Calculated properties

| crystal | functional | remark | result |
|---|---|---|---|
| junction between In0.375Al0.375Ga0.25P0.6875Sb0.3125 and InAs0.875P0.125 on a (001) InP substrate | HSE06+SOC | - | electron barrier from the first layer into the second -0.967 eV; hole barrier from the first layer into the second -0.0489 eV; theoretical first layer's gap 1.46 eV; theoretical second layer's gap 0.447 eV |
| Pd4S(001) contact on ZnGa2S4(100) | r2SCAN+rVV10 with HSE06 band edges | this method failed a lab check: a barrier's change between two metals on one substrate | electron barrier 1.96 eV; hole barrier 1.61 eV |
| junction between Al0.1875Ga0.8125N and In0.1875Al0.125Ga0.6875N on a (0001) Al0.1875Ga0.8125N substrate | HSE06+SOC | this method failed a lab check: barrier for holes | hole barrier from the first layer into the second -0.247 eV |
| SrTiO3(100) covered by Cs2S(001) | r2SCAN+rVV10 | - | work of separation 0.552 J/m²; shortest distance across 2.37 Å; interface dipole -1.65 eV |
| PdAs2(100) covered by In(110) | r2SCAN+rVV10 | - | work of separation 1.38 J/m²; shortest distance across 2.68 Å; contact potential -1.04 eV |
| ScNiSb(110) covered by RuSb2(010) | r2SCAN+rVV10 | - | work of separation 1.80 J/m²; shortest distance across 2.48 Å; interface dipole 0.708 eV |
| CaCN2(01-12) covered by ZnGeP2(110) | r2SCAN+rVV10 | - | work of separation 0.931 J/m²; shortest distance across 2.13 Å; interface dipole 2.40 eV |
| NiPt/amorphous Al2O3 | r2SCAN with HSE06 band edges | a learned potential made the glass; doubtful | hole barrier 3.25 eV |
| Ge(111) covered by PtTe(0001) | r2SCAN+rVV10 | - | shortest distance across 2.69 Å; interface dipole 0.521 eV |
| MnIr(112) covered by Pd(110) | r2SCAN+rVV10 | - | work of separation 5.27 J/m²; shortest distance across 2.66 Å; contact potential 0.658 eV |
| baddeleyite-type ZrO2(−111) with a Zn(0001) overlayer | r2SCAN+rVV10 with HSE06 band edges | - | electron barrier 1.28 eV |
| SiSe2(010) covered by CaB2O4(101) | r2SCAN+rVV10 | - | work of separation 0.306 J/m²; shortest distance across 1.68 Å; interface dipole -0.121 eV |
| V2AlC(0001) covered by WN(0001), fit 2 | r2SCAN+rVV10 | - | work of separation 6.64 J/m²; shortest distance across 2.44 Å; contact potential 0.333 eV |
| Fm-3m Pd(110) on Ibam Ba2ZnAs2(110), fit 2 | r2SCAN+rVV10 with HSE06 band edges | this method failed a lab check: a barrier's change between two metals on one substrate | electron barrier 0.256 eV; hole barrier 0.860 eV |
| P63/mmc NbSe2(0001) on I4/mmm MoSi2(110) | r2SCAN+rVV10 | - | work of separation 1.29 J/m²; shortest distance across 2.48 Å; contact potential 1.56 eV |
| PdSe2/WS2 bilayer | r2SCAN+rVV10 with HSE06 band edges | this method failed a lab check: barrier for holes | hole barrier from the lower sheet into the upper 0.146 eV |
| LiB3O5(100) covered by Au(111) | r2SCAN+rVV10 | this method failed a lab check: work of separation | work of separation 0.365 J/m² |
| I4/mcm W5Si3(100) on R-3m MgCN2(01-12) | r2SCAN+rVV10 | - | shortest distance across 2.25 Å; interface dipole 1.47 eV |
| PtSeS/In2Se3-tet bilayer | r2SCAN+rVV10 | - | binding energy 13.1 meV/Å²; spacing 3.39 Å; interface dipole 0.120 eV |
| CdTe(110) covered by Ta2C(0001) | r2SCAN+rVV10 | this method failed a lab check: work of separation | work of separation 2.09 J/m² |
| BiAlO3/LaAlO3 on NdGaO3(001) | a dielectric-dependent hybrid+SOC | - | hole barrier from the first layer into the second 0.524 eV; theoretical first layer's gap 2.88 eV; theoretical second layer's gap 5.44 eV |
| HfNCl on In2Se3-oct | r2SCAN+rVV10 with HSE06 band edges | - | electron barrier from the lower sheet into the upper 1.29 eV |
| Mg(0001) covered by MgCu2(111), fit 2 | r2SCAN+rVV10 | - | work of separation 2.36 J/m²; shortest distance across 2.52 Å; contact potential 0.830 eV |
| Sb2Te3(0001) covered by CoSi2(111) | r2SCAN+rVV10 | - | shortest distance across 2.66 Å; interface dipole 0.804 eV |